With hybrid DFT (HSE06), we obtain for SrPd3PtAg in No. 160 a density of states within about 0.4 eV of the Fermi level of 0.428 states/eV per atom, a highest zone-centre vibration of the computed cell of 248.6 cm⁻¹ and an energy of mixing from SrPd4Ag and SrPt4Ag in the F-43m structure of 0.336 meV/atom.
Calculations on tungsten trisulfide in No. 74 with revTPSS yield a density of states within about 0.4 eV of the Fermi level of 0.518 states/eV per atom.
With DFT (PBEsol), we obtain for ordered Mg0.5Zn0.5Hf0.25Zr1.75 in No. 107 (uniaxially strained by +2% along [001]) a density of states within about 0.4 eV of the Fermi level of 0.957 states/eV per atom, an energy relative to the unstrained cell of 0.682 meV/atom and a uniaxial stress, positive in tension of 0.485 GPa.
With HISS, we obtain for MgInZr8Cu2 in No. 139 a density of states within about 0.4 eV of the Fermi level of 0.562 states/eV per atom and a highest zone-centre vibration of the computed cell of 269.5 cm⁻¹.
Calculations on Hf2AsTe2 in No. 12 with BEEF-vdW yield a density of states within about 0.4 eV of the Fermi level of 0.328 states/eV per atom.
Calculations on As in P-3m1 with optPBE-vdW yield a density of states within about 0.4 eV of the Fermi level of 0.123 states/eV per atom and a highest zone-centre vibration of the computed cell of 288.9 cm⁻¹.
Calculations on HfV2Al4 in No. 139 with LAK yield a density of states within about 0.4 eV of the Fermi level of 0.500 states/eV per atom.
With DFT (LDA), we obtain for germanium selenide in No. 2 a density of states within about 0.4 eV of the Fermi level of 0.151 states/eV per atom and a highest zone-centre vibration of the computed cell of 288.7 cm⁻¹.
With DFT (PBEsol), we obtain for NbAu2 in No. 191 a density of states within about 0.4 eV of the Fermi level of 0.346 states/eV per atom.
With rev-vdW-DF2, we obtain for ordered LaW2Si0.5Ge1.5C in No. 107 (uniaxially strained by +0.8% along [110]) a density of states within about 0.4 eV of the Fermi level of 0.452 states/eV per atom.
Calculations on Ta8AlGaGe2 in P422 (-1.2% biaxial strain in the (001) plane) with DFT (PBEsol) yield a density of states within about 0.4 eV of the Fermi level of 0.577 states/eV per atom, an energy relative to the unstrained cell of 5.444 meV/atom and a mean in-plane stress, positive in tension of -4.221 GPa.
Calculations on ordered In2.5Ga0.5AsBi2 in No. 5 (with the lattice vectors of In5GaAs2Sb4) with DFT (r2SCAN) yield a density of states within about 0.4 eV of the Fermi level of 0.053 states/eV per atom.